Computed values

Crystal & Case & Method & Remark & Indium-115 quadrupolar coupling C_Q [MHz] \\
\hline
amorphous InGaZnO$_4$ & In atom (bonded to 5 O at 2.06 to 2.22 Å), quenched sample no. 5, free of defects & LAK on r2SCAN geometries & such values missed their lab check, which had only other elements; a learned potential made the glass; the sign means little, as η is near 1 & -213 \\